Q: What does r²SCAN give for tetragonal copper cadmium germanide Cu9Cd2Ge (P4/mmm)?
A: The bulk modulus is 133 GPa.

Task: estimate the PET-OMat-S (machine-learned potential) result for rhombohedral Sr-Co-Ag compound Sr4CoAg3 (R-3m) (remark: not the ground state).
Answer: bulk modulus 26 GPa

Task: estimate the rVV10 result for triclinic C6H14Fe2N4O4Se2 (P-1).
Answer: bulk modulus 12 GPa

Q: What does LDA give for tetragonal Sr-Ir compound Sr2Ir (I4/mcm)?
A: The bulk modulus is 50 GPa.

Task: estimate the GGA-PBEsol result for tetragonal Mg-Sn-Al compound Mg6SnAl (P4/mmm) (lattice parameters set to Mg6GaAl values).
Answer: bulk modulus 56 GPa

Q: What does MACE-MPA-0 (machine-learned potential) give for cubic Al2La6NO (Fm-3m)?
A: The bulk modulus is 66 GPa.

Task: estimate the r2SCAN+D3(BJ) result for trigonal AsBrTe (P3m1).
Answer: bulk modulus 28 GPa

Q: What does r²SCAN give for trigonal palladium thallium fluoride PdTl2F6 (P-3m1)?
A: The bulk modulus is 35 GPa.

Q: What does MACE-MPA-0 (machine-learned potential) give for hexagonal Ti-Pt-Al compound Ti2PtAl3 (P6_3/mmc)?
A: The bulk modulus is 123 GPa.

Q: What does GGA-PBEsol give for cubic Pu-Ga compound PuGa3 (Pm-3m)?
A: The bulk modulus is 87 GPa.

Task: estimate the PET-OMAD-S (machine-learned potential) result for hexagonal P2SiZr6 (P-62m).
Answer: bulk modulus 128 GPa

Q: What does EAM (force field) give for monoclinic Pd-Co-Pt-Ni compound Pd3CoPtNi5 (Pm)?
A: The bulk modulus is 167 GPa.